We ran DFT (LDA) on wurtzite Al0.67Sc0.33N doped with 12.5% Y on the cation sites (0 GPa, one Al26Sc16Y6N48 quasirandom supercell, lowest of the unconstrained ferroelectric switching paths found, 48 formula units) (remark: not checked against measurements) and found that its ferroelectric switching barrier is 44.5 meV per formula unit. When wurtzite AlN with Y on 8.33% of the cation sites, with the dopants filling whole columns along c (stress-free, Al44Y4N48 cell, uniform polarization reversal through the layered hexagonal structure) is calculated with DFT (LDA) (remark: not checked against measurements), the ferroelectric switching barrier is 242.9 meV per formula unit and the ΔE(reversed − initial), same dopant site occupancy is 0.0 meV per formula unit. We ran r²SCAN+rVV10 on polar orthorhombic (Pca21) HfO2 with Ce on 3.12% of the cation sites (fully relaxed, one Hf31CeO64 SQS, uniform shift-across (SA) switching path through Pbcm, O passing through the cation planes) (remark: not checked against measurements) and found that its ferroelectric switching barrier is 165.9 meV per formula unit, its ΔE(reversed − initial), same dopant site occupancy is -0.1 meV per formula unit and its spontaneous polarisation along c, taken as half the switched charge is 68.5 μC cm⁻². When the polar Pca2₁ phase of ZrO2 with 3.12 cat.% Mg and compensating vacancies on 1.56% of O sites ((111)-oriented film at +2% epitaxial strain, biaxial, one Zr31MgO63 special quasirandom structure, uniform switching in which polar layers become spacers and vice versa) is calculated with DFT (LDA) (remark: not checked against measurements), the ferroelectric switching barrier is 29.0 meV per formula unit, the ΔE(reversed − initial), same dopant site occupancy is 15.5 meV per formula unit and the spontaneous polarisation along c, taken as half the switched charge is 46.8 μC cm⁻².